PBEsol ΔSCF on r2SCAN+rVV10 geometries run on bare α-Al2O3(0001), surface Al atom (bonded to 3 O, and to O of the adsorbate; 0.4 Å above the adsorbate-free surface's top heavy atom) beside reacted AlMe2(OiPr) (split into C4H10AlO (on Al and O) and CH3 (on Al)), coverage 0.73 per nm² (remark: its lab check passed, but had no case like this; other products may be lower) finished: Al 2p3/2 binding energy shift relative to the substrate peak = 0.33 eV